formula, case, theory, remark, "negative of the energy of occupied level 14 relative to vacuum, counted from the highest, degenerate levels grouped [eV]", "negative of the energy of occupied level 15 relative to vacuum, counted from the highest, degenerate levels grouped [eV]", "negative of the energy of occupied level 16 relative to vacuum, counted from the highest, degenerate levels grouped [eV]"
gaseous ZnCpEt, name: (cyclopentadienyl)(ethyl)zinc, G0W0@ωB97X-D3(BJ)//ωB97X-D3(BJ), not checked against measurements, 22.5, 23.5, 27.0